First-principles data

Compound	Space group	Case	Method	Remark	Surface energy [J m-2]
Cl4HNa5	#139	(100) facet, 7.8 Å film	TPSS	doubtful: it includes the strain energy of another functional's geometry	0.28
CsCu5Se3	#51	(100) facet, 9.9 Å film	vdW-DF2	doubtful: it includes the strain energy of another functional's geometry	0.38
Pd3Se	#63	(100) facet, 3.8 Å film	TM	doubtful: it includes the strain energy of another functional's geometry	1.74
PtSbSr	#187	(11-20) facet, 9.0 Å film	LDA	doubtful: it includes the strain energy of another functional's geometry	1.02
LaPtRhGe2	P4/nmm	(100) surface, 8.5 Å film	r2SCAN+SOC	-	1.33
As2Fe4Sc	#136	(100) facet, 3.5 Å film	HSE06	doubtful: it includes the strain energy of another functional's geometry	1.30
RbO4I	I41/a	(001) surface, 12.9 Å film	SCAN	doubtful: it includes the strain energy of another functional's geometry	0.19
AlBaSi2Zn	#119	(100) facet, 4.4 Å film	MS0	doubtful: it includes the strain energy of another functional's geometry	0.71
Au7Pd4	#2	(100) facet, 9.6 Å film	OFR2	doubtful: it includes the strain energy of another functional's geometry	1.53
MgNi5P2	#71	(010) facet, 6.4 Å film	r²SCAN	-	1.83
Fe2Ni2PdPt	#123	(101) facet, 5.1 Å film	PBEsol+SOC	doubtful: it includes the strain energy of another functional's geometry	2.29
Cl6Cs2MnTl	#225	(110) facet, 14.9 Å film	PET-OMat-S (machine-learned potential)	-	0.12
Ru2PtNiAl4	R-3m	(11-20) surface, 10.5 Å film	PET-OMat-S (machine-learned potential)	-	1.72
CaMgAu2	P4/mmm	(110) surface, 12.1 Å film	r²SCAN	-	0.75
Mg2SeTe	R3m	(11-20) surface, 6.6 Å film	PBEsol	-	0.42
Ga3LaNi	#119	(100) facet, 4.2 Å film	HSE06	doubtful: it includes the strain energy of another functional's geometry	1.12
BaLa2Se3	P-3m1	(10-10) surface, 11.3 Å film	PBEsol	-	1.17
AuW	#221	(110) facet, 18.1 Å film	r²SCAN	-	-0.71
ordered Ga0.5Al0.5N	#33	(010) facet, 9.4 Å film	PBEsol	-	2.15
GeTe4Zn2	#121	(101) facet, 16.0 Å film	HSE06	-	0.22
Ni4Ti	#87	(110) facet, 11.9 Å film	r²SCAN	-	2.67
BiCaRh	#62	(100) facet, 14.6 Å film	r2SCAN+SOC	doubtful: it includes the strain energy of another functional's geometry	0.77
CaPPt3	#107	(100) facet, 6.0 Å film	r2SCAN+SOC	-	1.29
K2Pd3Se4	#69	(110) facet, 5.5 Å film	PBEsol	-	0.68